crystal, symmetry, functional, threshold energy for direct absorption of 1 per micrometer [eV], computed absorption threshold measured from the band-gap energy [eV], threshold energy for direct absorption of 10 per micrometer [eV], direct contribution to the absorption coefficient at 589 nm [per μm], ideal solar cell efficiency for a 0.5 μm thick absorber with direct absorption only [%]
AgK₄Rb₃F₈, C2/m, r2SCAN shifted to the HSE06 gap, 6.92, 1.65, 7.48, 0.00, 0.0